First-principles data

Task: estimate the DFT (r2SCAN) result for a Zn atom (bonded to 4 O; 1.93 Å from the defect) at an O vacancy (charge 0; the missing O was bonded to 1 In and 2 Zn; nearest metals Zn at 1.9 Å, Zn at 2.0 Å, Ga at 2.7 Å, In at 2.7 Å and Zn at 3.5 Å) in a-In–Ga–Zn–O with cation ratio In:Ga:Zn = 1:1:2 (remark: such values missed their lab check; a learned potential made the glass).
Answer: quadrupole coupling C_Q of ⁶⁷Zn 24.4 MHz and field-gradient asymmetry η 0.69

Q: What does RPBE on rescaled r²SCAN geometries give for the substitutional-interstitial Ni-C pair (Ni on the Cu site) in Cu in Fm$\bar{3}$m (1.78 Å pair in a 108-site cell, 4 host atoms common to both first shells, C–Cu coordination number 5) (remark: not checked against measurements)?
A: The binding energy (positive if they attract) is 0.489 eV.

Task: estimate the r²SCAN+rVV10 result for the band of the Si-O stretch of O bonded to Ru and Si (the higher in wavenumber of 2 such; one mode per cell) at the reacting site after the step O-H* + O-Ru(EtCp)* → (O)2Ru* + EtCpH (earlier: Ru(EtCp)(dmpd) binds at O-H and loses dmpd as Hdmpd; dmpd = 2,4-dimethylpentadienyl) on amorphous SiO2 with 4.1 OH per nm² (1.5 nm² cell) (remark: such values missed their lab check in r2SCAN+rVV10; one small patch, and a learned potential made the glass; the product may have lower forms).
Answer: harmonic wavenumber 1016 cm-1 and harmonic wavenumber with D in place of H 1015 cm-1

Q: What does PBEsol ΔSCF on r²SCAN+rVV10 geometries give for an N atom (in C12H33N4Zr; bonded to 2 C and Zr; one of 3 alike) of reacted Zr(NEtMe)4 (turned into C12H33N4Zr (with H from the slab, on O)) on (0001) face of beta-Si$_3$N$_4$ bearing 6.0 OH and 6.0 NH species per square nanometre (surface coverage 0.67 nm⁻²) (remark: its lab check passed, but had no case like this; the surface is metastable, as it has a lower form; other products may be lower)?
A: The core-level N 1s binding energy (from the vacuum level of the adsorbate-free surface, calibrated to one measured line) is 402.87 eV and the core-level N 1s binding-energy shift (relative to the substrate's own line) is -0.04 eV.

Task: estimate the hybrid DFT (HSE06) result for N on O's site next to S on O's site in wurtzite ZnO in P63mc (charge +2, spin 1/2, about C1 symmetry, nucleus: O with 4 Zn at 1.95 to 2.00 Å, 3.85 Å from the atom with the most spin).
Answer: principal ¹⁷O hyperfine value (smallest in size) -7.42 MHz, principal ¹⁷O hyperfine value (middle in size) -7.48 MHz, principal ¹⁷O hyperfine value (largest in size) -27.0 MHz and core-polarization part of the isotropic ¹⁷O hyperfine coupling 5.48 MHz

Q: What does DFT (PBEsol) give for the [1$\bar{1}$2] step on the (110) surface of Rh in Fm$\bar{3}$m (no reconstruction, monolayer-high, from the (5 3 $\bar{1}$) vicinal surface with 4.4 Å wide terraces)?
A: The lowering of the step energy by relaxation (per period) is -5 meV, the number of missing neighbours per period (within 3.20 Å, beyond the terraces') is 1, the step period is 4.62 Å and the step height is 1.33 Å.

Task: estimate the RPBE result for volume diffusion of Cl in fcc Ir (remark: the same calculation in r2SCAN missed its lab check).
Answer: migration barrier of the pair of substitutional Cl and a vacancy on Ir sites 2.98 eV

Q: What does r²SCAN on HSE06 geometries give for a substitutional carbon impurity at the nitrogen site next to a substitutional carbon impurity at the nitrogen site (CN–CN) in sinoite (Si$_2$N$_2$O) (charge 0, spin 1, about C1 symmetry, nucleus: C with 3 Si at 1.80 to 1.81 Å, part of the defect, 2.88 Å from the atom with the most spin) (remark: in a test radical the isotropic part was over 25% off the all-electron value)?
A: The isotropic ¹³C hyperfine coupling a is 55.8 MHz and the axial ¹³C hyperfine coupling b (A∥ = a + 2b) is 33.8 MHz.